Q: What does DFT-r2SCAN give for orthorhombic Hf3 Ir2 Y1 (Pmc2$_{1}$) (partner: W(110), face: (0 1 0))?
A: The r²SCAN adhesion energy per unit area on tungsten (110) is 3.32 J/m².